First-principles data

Si (elemental silicon), B_i, charge +1, C3v symmetry, local vibrational mode: the only one by r2SCAN → harmonic wavenumber 725 cm-1, harmonic wavenumber (64-site cell, one k-point) 732 cm-1, harmonic wavenumber (¹⁰B in place of ¹¹B at the defect's B) 755 cm-1, harmonic wavenumber (³⁰Si in place of ²⁸Si at a Si 2.02 Å from the defect's B) 723 cm-1
reaction Ru(cymene)(tmm)(g) + 14 HCOOH(g) → Ru(s) + 28 CO(g) + 24 H2(g), cymene: p-cymene, tmm: trimethylenemethane by r²SCAN+rVV10//rev-vdW-DF2 (remark: this method missed its lab check, putting depositions too far uphill) → electronic reaction energy 38.35 eV, reaction free energy with each gas at 1 bar (200 °C) 7.68 eV, reaction free energy with each gas at 1 bar (300 °C) 2.58 eV, reaction free energy with each gas at 1 bar (400 °C) -2.56 eV